Within GLLB-SC, 2H-YCuO2 [P63/mmc, no. 194] (at 10 GPa) is found to have a theoretical band gap of 5.0 eV. Experiment gives YCuO2 (phase not stated) at ambient pressure an optical gap of 3.5 eV.
Within HSE12s, Cd1 Pb3 Se4 Sn2 Te2 [C2, no. 5] is found to have a theoretical band gap of 0.5 eV.
Within LDA, Li2SnO3 (lithium stannate) [Cmmm, no. 65] is found to have a theoretical band gap of 2.3 eV.
Al1 Pt1 Ta1 [F-43m, no. 216] (uniaxial strain ε = -3.6% along [110]) was studied in M06-2X (remark: doubtful), where its theoretical band gap equals 3.0 eV.